Calculated properties

r2SCAN run on sodium yttrium actinium fluoride (Na₂YAcF₈) (I4̄m2, #119) finished: r2SCAN E_g w/o SOC = 7.35 eV
r2SCAN run on Rb₆Br₂Cl₃F (C2/m, #12) finished: r2SCAN E_g w/o SOC = 5.13 eV
r2SCAN run on NH₄Sn(HPO₄)F (Pnma, #62) finished: r2SCAN E_g w/o SOC = 3.13 eV
r2SCAN run on Tl2AgInF6 (Fm-3m) finished: r2SCAN E_g w/o SOC = 2.61 eV
r2SCAN run on SrPb2O2Br2 (C2/m) finished: r2SCAN E_g w/o SOC = 2.82 eV
r2SCAN run on gold gallium sulfide (AuGaS₂) (R3̄m, #166) finished: r2SCAN E_g w/o SOC = 0.98 eV
r2SCAN run on silica (Cmcm, #63) finished: r2SCAN E_g w/o SOC = 6.18 eV; vs experiment: SiO2 (phase not stated): band gap 9.0 eV (300 K)
r2SCAN run on K₂SeBr₂F₄ (I4/mmm, #139) finished: r2SCAN E_g w/o SOC = 2.10 eV
r2SCAN run on Tl2AgICl4 (P2/m) finished: r2SCAN E_g w/o SOC = 1.69 eV
r2SCAN run on C₁₁H₁₅NO₂ (P2₁, #4) finished: r2SCAN E_g w/o SOC = 3.43 eV
r2SCAN run on thallium calcium vanadium sulfide (TlCaVS₄) (P2₁/m, #11) finished: r2SCAN E_g w/o SOC = 1.58 eV
r2SCAN run on silver copper aluminum oxide (AgCuAl₂O₄) (P6̄m2, #187) finished: r2SCAN E_g w/o SOC = 1.26 eV